DFT results

LaIrPtGe2 [P4/nmm] | HSE06 | calculated Eg: 0.00 eV
RbTl₃Pu₂Se₆ [C2/m] | HSE06 | calculated Eg: 0.00 eV
Mo₂CuGa₅ [Cmmm] | r2SCAN | calculated Eg: 0.00 eV
CaAgIn5 [P4/mmm] | r2SCAN | calculated Eg: 0.00 eV
As₂Te₃O₁₁ [P-1] | HSE06 | calculated Eg: 4.65 eV
Ba4MgTa10O30 [Imm2] | r2SCAN | calculated Eg: 3.09 eV
Ba2PdP [P21/m] | HSE06 | calculated Eg: 0.00 eV
CsCeS₂Cl [P2₁/m] | HSE06 | calculated Eg: 2.32 eV
Rb₃Gd(BO₃)₂ [P-3m1] | HSE06 | calculated Eg: 4.36 eV
Cs₂TlSbCl₆ [Fm-3m] | HSE06 | calculated Eg: 1.85 eV
C₁₀H₆O₄ [P2₁/c] | HSE06 | calculated Eg: 2.51 eV
RbBiVI₆ [P312] | HSE06 | calculated Eg: 3.03 eV
Li₂PdF₄ [P2₁/c] | HSE06 | calculated Eg: 2.96 eV
C₃H₄CdIN₃S [P2₁/c] | HSE06 | calculated Eg: 4.67 eV
KDySe₂ [R-3m] | HSE06 (remark: 4f levels left out) | calculated Eg: 2.70 eV
RbTl₂BSe₃ [P2₁/m] | HSE06 | calculated Eg: 1.70 eV
Sr3Tc2O7 [I4/mmm] | r2SCAN | calculated Eg: 1.61 eV
Rb₃LaAc₂S₆ [C2/m] | HSE06 | calculated Eg: 3.64 eV
K₄AtO₅ [I4] | HSE06 | calculated Eg: 1.68 eV
Tl₄Nd₃TmS₈ [R-3m] | HSE06 (remark: 4f levels left out) | calculated Eg: 2.02 eV
K₃PrTb₂Se₆ [C2/m] | HSE06 (remark: 4f levels left out) | calculated Eg: 2.66 eV
Ca₂Sb₂O₇ [Fd-3m] | HSE06 | calculated Eg: 1.44 eV; vs experiment: Ca2Sb2O7 (Imma): band gap = 4.02 eV
CaLaNiRh [Amm2] | r2SCAN | calculated Eg: 0.00 eV
PbCd₂F₆ [C2/m] | HSE06 | calculated Eg: 4.54 eV